* C15 TiCo2 [Fd-3m], Cr substituting for Ti, 1 in 8: r2SCAN meta-GGA substitution energy E_sub -1.7 eV
* Sc2SnO2 [I4/mmm]: MACE-MPA-0 (machine-learned potential) formation energy -2.6 eV/atom
* WPt2Ni, (100)-cut slab, about 10 Å thick ({110} on the underlying tetragonal axes), with Pd for the outermost Ni: r2SCAN meta-GGA E_vac − EF 5.3 eV
* (110) CdZnS2 surface [Pmc21], 6.8 Å film: DFT-LDA CBM depth below vacuum 4.2 eV
* K2Li4AsSb [Pmm2], Si_Sb center, 1 in 4: DD-PBE0 (remark: doubtful) calculated widest band gap in the vicinity of the Fermi level 0.851 eV
* (110) PdAuIn2 surface [P4/mmm], 4.7 Å film: DFT-LDA (remark: doubtful: it includes the strain energy of another functional's geometry) E_surf 1.0 J/m²
* RbSbTe2 [R3m], (11-20) surface, 6.7 Å film: HSE06 hybrid DFT CBM depth below vacuum 3.2 eV
* (010) Ag2Zn2TeO6 surface [C2/m], 13.8 Å film: HSE06 hybrid DFT calculated minimum vertical band gap 2.417 eV
* H4MnPO5F [P-1]: MGGAC largest on-site spin moment 4.630 Bohr magnetons
* Rh2AgSn4 [R-3m]: DFT-LDA (remark: doubtful: it includes the strain energy of another functional's geometry) formation energy -0.3 eV/atom
* InAlBP3 [Pmn21], Si_In center, 1 in 4: AM05 (remark: doubtful: it includes the strain energy of another functional's geometry) substitution energy E_sub 0.3 eV
* Sr3Rh2Cu [R-3c], Rh_i⁰ center, 24-atom cell: GAM average DOS within approximately ±0.4 eV of the Fermi level 0.827 states/eV per atom
* Ca4Zn2Al [R-3m], (0001) surface, 8.4 Å film: DFT-LDA average DOS within approximately ±0.2 eV of the Fermi level 0.612 states/eV per atom
* BaCoSi2 [Pmmn], (100) surface, 7.7 Å film: vdW-DF3-opt1 E_vac − EF 3.1 eV
* Cd2HgTe3 [P3m1], Zn_Cd center (site 4 of 4), 1 in 12: HISS calculated widest band gap in the vicinity of the Fermi level 1.126 eV, calculated E_gap (HOMO-LUMO) 1.126 eV
* TiV3In2C2 [P3m1], Vac_V⁰ center (site 1 of 3), 32-atom cell: DFT-LDA average DOS within approximately ±0.4 eV of the Fermi level 0.601 states/eV per atom
* (010) NaLiTe surface [Pnma], 6.8 Å film: r2SCAN meta-GGA E_vac − E_VBM 5.0 eV
* (110) MgTiIrGa surface [F-43m], 6.6 Å film: GAM (remark: doubtful: it includes the strain energy of another functional's geometry) E_surf 2.1 J/m²
* Mn2NiPd9Ga2 [Cm], close pair: r2SCAN meta-GGA (remark: doubtful) net spin magnetic moment per cell 19.64 Bohr magnetons, E_int of the pair (< 0 for attraction) -0.001 eV
* (010) CuZnGaSe3 surface [Cm], 5.9 Å film: MS1 CBM depth below vacuum 3.9 eV
* (100) YIrSi3 surface [I4mm], 6.2 Å film: DFT (PBEsol) E_vac − EF 4.3 eV
* Ga2AlPAs2 [P3m1], V_Al⁰ center (next to 1 As and 3 P), 48-atom cell: M08-HX (remark: doubtful: the moment doesn't fit the electron count, so bands are partly filled on this k-mesh) calculated widest band gap in the vicinity of the Fermi level 1.052 eV, calculated E_gap (HOMO-LUMO) 0.000 eV, net spin magnetic moment per cell 1.5 Bohr magnetons, largest on-site spin moment 0.272 Bohr magnetons
* (11-20) In3Ga2As4Sb surface [R3m], 4.2 Å film: DFT-LDA E_vac − E_VBM 5.3 eV
* InAlGa2As2P2 [Pm]: PET-OMat-S (machine-learned potential) average volume per atom 24 Å^3/atom
* UPtSn [P-62m], (10-10) surface, 19.0 Å film: DFT (PBEsol) average distance from each atom to its closest neighbor 2.814 Å, slab thickness d between the centres of the outermost atoms 17.25 Å, shortest interatomic distance d_min 2.732 Å
* Rh2Al5 [P63/mmc], Mg_Al center (next to 8 Al and 4 Rh), 1 in 20: r2SCAN meta-GGA substitution energy E_sub 0.6 eV
* (10-10) Mn5Ir surface [P-62m], 7.6 Å film: OFR2 (remark: doubtful: it includes the strain energy of another functional's geometry) E_surf 3.4 J/m²
* NbCoAl [Pnma], (010) surface, 5.8 Å film: MS0 (remark: doubtful: it includes the strain energy of another functional's geometry) E_surf 2.4 J/m²
* CoAlCl6, 2D form: SCAN+rVV10 E_vac − E_VBM 7.8 eV
* Pt7Cu [Fm-3m], Sb_Cu center, 1 in 4: WC (remark: doubtful) average DOS within approximately ±0.4 eV of the Fermi level 1.115 states/eV per atom
* Cd5S3Te2 [Imm2], (100) surface, 6.5 Å film: DFT-LDA E_vac − E_VBM 5.8 eV
* LuScMn4C4 [F222]: r2SCAN meta-GGA calculated Eg 0.0 eV